Calculated properties

Mn₂Fe₂Co in Fmmm, (0 1 0) surface, 7.9 Å thin film / r²SCAN (remark: doubtful) / surface energy γ 1.77 J m⁻²
YCuBC in P4/nmm, (100) surface, 8.9 Å film / SevenNet-0 (machine-learned potential) / surface energy γ 1.45 J m⁻²
ZrNb₃C₃ in R3m, (112̄0) surface, 7.9 Å thin film / MACE-MPA-0 (machine-learned potential) / surface energy γ 2.48 J m⁻²
AuAg₂In in I4̄m2, (1 0 0) surface, 4.2 Å thin film / HSE06 (remark: doubtful: it includes the strain energy of another functional's geometry) / surface energy γ 0.76 J m⁻²
Pd, (1 1 1) surface, 8.9 Å thin film / r2SCAN+rVV10 (remark: doubtful: it includes the strain energy of another functional's geometry) / surface energy γ 1.88 J m⁻²; vs lab value: Pd (fcc, Fm-3m): mean surface energy 2.1 J/m²
K₂Ag₂GeS₄ in Fddd, (0 0 1) surface, 20.7 Å thin film / HSE12s (remark: doubtful: it includes the strain energy of another functional's geometry) / surface energy γ 0.19 J m⁻²
CuTa₂O₆ in P1̄, (1 0 0) surface, 3.6 Å thin film / MACE-MPA-0 (machine-learned potential) (remark: not the ground state) / surface energy γ 0.57 J m⁻²
BaZnIn in C2/m, (010) surface, 10.0 Å film / HSE06 (remark: doubtful: it includes the strain energy of another functional's geometry) / surface energy γ 0.55 J m⁻²
Ta₂RuN₃ in P6̄2m, (101̄0) surface, 17.7 Å thin film / r²SCAN / surface energy γ 3.22 J m⁻²
FeCo₃Pd₂ in P3m1, (112̄0) surface, 6.5 Å thin film / LDA (remark: doubtful: it includes the strain energy of another functional's geometry) / surface energy γ 2.63 J m⁻²
La₄Sc in I4/mmm, (1 1 0) surface, 7.7 Å thin film / r²SCAN / surface energy γ 0.81 J m⁻²
BaRh₂Zn in R3̄m, (112̄0) surface, 11.1 Å thin film / HSE06 (remark: doubtful: it includes the strain energy of another functional's geometry) / surface energy γ 1.03 J m⁻²
Ca₆Mg₂N in Fm3̄m, (1 1 1) surface, 11.8 Å thin film / r²SCAN / surface energy γ 0.60 J m⁻²
YSc2Ni3 in P4/mmm, (110) surface, 9.0 Å film / HSE06 (remark: doubtful: it includes the strain energy of another functional's geometry) / surface energy γ 1.20 J m⁻²
TiNbWAl in P4mm, (1 1 0) surface, 9.2 Å thin film / HSE06 (remark: doubtful: it includes the strain energy of another functional's geometry) / surface energy γ 2.51 J m⁻²
Hf₅Rh₄Zn in P4/mmm, (1 1 0) surface, 9.3 Å thin film / HISS (remark: doubtful: it includes the strain energy of another functional's geometry) / surface energy γ 1.57 J m⁻²
YbPtSb in F-43m, (110) surface, 11.5 Å film / r2SCAN+SOC (remark: doubtful: it includes the strain energy of another functional's geometry) / surface energy γ 1.07 J m⁻²
Ca₃N₂ in P3̄m1, (101̄1) surface, 17.8 Å thin film / SevenNet-l3i5+D3(BJ) (machine-learned potential) / surface energy γ 0.86 J m⁻²
TiPdSi in P6̄2m, (101̄0) surface, 14.7 Å thin film / GGA-PBEsol / surface energy γ 2.34 J m⁻²
Ca₃PdIn₃Ge₂ in P6̄2m, (101̄0) surface, 6.3 Å thin film / r²SCAN / surface energy γ 1.02 J m⁻²
YScO₂ in R3̄m, (101̄0) surface, 10.2 Å thin film / r2SCAN+D3(BJ)-ATM (remark: doubtful: it includes the strain energy of another functional's geometry) / surface energy γ 1.28 J m⁻²
Ag₂TeI₄ in I4/m, (1 0 1) surface, 11.0 Å thin film / HSE06 / surface energy γ 0.04 J m⁻²
CaLaZn in I4mm, (1 1 0) surface, 7.6 Å thin film / SevenNet-l3i5 (machine-learned potential) / surface energy γ 0.42 J m⁻²
V₃Ir in Fm3̄m, (1 1 0) surface, 8.4 Å thin film / r2SCAN+rVV10 / surface energy γ 3.30 J m⁻²